## cubic ordered Hg₀.₇₅Mg₀.₂₅S (P-43m, cubic)
PBEsol results
bulk modulus: 59 GPa

## monoclinic Mg₅PbSe₆ (C2/m, monoclinic)
PBEsol results
bulk modulus: 62 GPa

## cubic SnSrBa (F-43m, cubic)
PBEsol results
bulk modulus: 24 GPa

## tetragonal ZnMgSi₂Sb₄ (I-4, tetragonal)
PET-MAD-S 1.6 (machine-learned potential) results
bulk modulus: 50 GPa